Simulation summary

Task: estimate the PET-OMat-S+D3(BJ) (machine-learned potential) result for a nanosheet of Mo₂WS₃Se₃ (remark: doubtful: the cell and its end members may not have kept one structure).
Answer: energy of mixing from WSSe and MoSSe as such sheets 0.660 meV/atom